| Compound | Symmetry | Method | Remark | Formation energy from the elements [eV atom⁻¹] |
|---|---|---|---|---|
| CeCuOTe | P4/nmm | r²SCAN | doubtful: it includes the strain energy of another functional's geometry | -2.01 |
| Ga2GeO5 | Pnnm | HSE | doubtful: it includes the strain energy of another functional's geometry | -1.87 |